- hexagonal Mg4IrPtIn2 in P-6m2, (11-20) surface plane, slab thickness = 4.6 Å: PET-OMAD-S (machine-learned potential) surface formation energy 0.90 J/m^2
- In8Sn in I4/mmm, (110) surface, 6.8 Å film: DFT-PBEsol work function 4.15 eV
- Hf2AlN MAX phase: DFT-PBEsol mean density of states in a window of roughly ±0.4 eV centred on E_F 0.337 states/eV per atom
- orthorhombic Zn2HfO4 in Imma, neutral O vacancy defect (next to 2 Hf and 2 Zn), 28-atom simulation cell, with respect to the elemental phases: DFT (LDA) formation enthalpy 6.14 eV
- tetragonal Ti5Pt4Pd in P4/mmm, neutral antisite Pd on the Pt sublattice (site 1 of 2), 40-atom simulation cell, with respect to the elemental phases: SevenNet-l3i5 (machine-learned potential) formation enthalpy 0.66 eV
- hexagonal Nb4NiInC2 in P-6m2, (11-20) surface plane, slab thickness = 4.7 Å: hybrid DFT (HSE06) theoretical band-gap energy 0.00 eV
- Ni5Cu4 in I4/mmm, (001) surface, 3.5 Å film: DFT (r2SCAN) mean density of states in a window of roughly ±0.2 eV centred on E_F 0.871 states/eV per atom, DOS spin polarization near E_F -66.43 %, maximum site-projected spin moment 0.832 μ_B
- Y6SiS5 in C2/m, In substituting for Y (site 1 of 2), 1 in 18: r2SCAN+D3(BJ)-ATM mean density of states in a window of roughly ±0.4 eV centred on E_F 0.328 states/eV per atom
- tetragonal KAuC2 in P4/mmm, (110) surface plane, slab thickness = 12.0 Å: DFT-PBEsol CBM depth below vacuum 3.13 eV
- MnFe2Pd3Ni3 in R32: DFT (r2SCAN) E_f -0.07 eV atom⁻¹
- trigonal Mo3S3Se2Te in P3m1, P-for-Te substitution, substitution level 1/4: rVV10 ΔE_sub -0.11 eV
- rhombohedral bismuth(III) sulfide in R-3c, (0001) surface plane, slab thickness = 6.2 Å: DFT-PBEsol VBM depth below vacuum 4.92 eV